Calculated properties

DFT-LDA run on Pd-In compound Pd3In [Pmmn] finished: net magnetic moment μ = 0.00 μB/atom
r²SCAN+rVV10 run on potassium barium arsenide (KBaAs) [F-43m] finished: net magnetic moment μ = 0.00 μB/atom
r²SCAN+rVV10 run on Al2GeP4Zn [P2221] finished: net magnetic moment μ = 0.00 μB/atom
LAK run on calcium magnesium silicide (Ca3MgSi2) [P21/m] finished: net magnetic moment μ = 0.00 μB/atom
r²SCAN+rVV10 run on AcCuSnSe3 [Cmcm] finished: net magnetic moment μ = 0.00 μB/atom
r²SCAN+rVV10 run on scandium aluminum nitride (Sc3AlN) [Pm-3m] finished: net magnetic moment μ = 0.00 μB/atom
r2SCAN meta-GGA run on H3NO6Sr2 [P-62m] finished: net magnetic moment μ = 0.00 μB/atom
r2SCAN meta-GGA run on praseodymium platinum antimonide (PrPtSb) [P63mc] (remark: 4f moments left out) finished: net magnetic moment μ = 0.00 μB/atom